formula & case & theory & remark & result \\
\hline
an NbOI2-type monolayer of NbOBr2 & at -2% biaxial strain, relaxed from a polar start & r²SCAN & not checked against measurements; it has no polar well & lattice constant along the metal-oxygen chain axis 3.808 Å; lattice constant along the halogen-bridged axis 6.892 Å; separation of the two outermost atomic planes 4.24 Å; metal dimerization (long minus short metal-metal distance across the halogen bridges) 0.956 Å; 2D stress along the metal-oxygen chain axis (positive if tensile) -2.58 N/m; 2D stress along the halogen-bridged axis (positive if tensile) -1.61 N/m \\
an NbOI2-type monolayer of NbOI2 & at +2% strain along the metal-oxygen chain axis with the other axis held, relaxed from a polar start & PBEsol & not checked against measurements & lattice constant along the metal-oxygen chain axis 3.937 Å; lattice constant along the halogen-bridged axis 7.466 Å; separation of the two outermost atomic planes 4.54 Å; metal dimerization (long minus short metal-metal distance across the halogen bridges) 1.236 Å; 2D electric polarization in the plane of the sheet 151 pC/m; Z$_{eff}$ per metal atom over its polar displacement 9.5 e \\